1. CdGa2S4 [P-4m2]: HSE06+D3 net magnetic moment 0.00 μB per atom
2. SrGaAsO [P6₃mc, No. 186]: DFT-r2SCAN formation energy -1.80 eV per atom
3. NaLaBe₄N₄ [P4/mcc, No. 124]: DFT-r2SCAN net magnetic moment 0.00 μB per atom
4. SrCa₂(O₂)₃ [C2/c, No. 15]: DFT-HSE06 computed least direct gap 5.25 eV
5. Ba₄Pd₃As₃ [Amm2, No. 38]: DFT-r2SCAN volume 28.4 Å³ per atom
6. LiSb₂Te₄ [R3m, No. 160]: DFT-r2SCAN net magnetic moment 0.00 μB per atom
7. ErThAl₄ [P6/mmm, No. 191]: DFT-r2SCAN density 6.52 g/cm³, energy above competing phases 36 meV/atom, states at Fermi level 0.31 per eV per atom
8. HfN on 2.4 nm HfO2 and 0.7 nm SiO2, oxygen plane with 3 N: drift-diffusion with the PBEsol barrier (HSE06 oxide band edges) threshold voltage -0.490 V